Computed values

1. RbCs6SiAs7S15 (space group P1, #1): r2SCAN energy of formation -0.8 eV/atom
2. ZnP2 (space group P41212): r2SCAN energy of formation -0.3 eV/atom; vs measured: formation enthalpy = -101.7 kJ/mol, or -0.3513 eV/atom (tetragonal, 298 K)
3. Ga6InNi8Zr (space group P4/mmm, #123): r2SCAN+rVV10 energy of formation -0.4 eV/atom
4. Hf2CO (space group Fd-3m, #227): r2SCAN energy of formation -1.9 eV/atom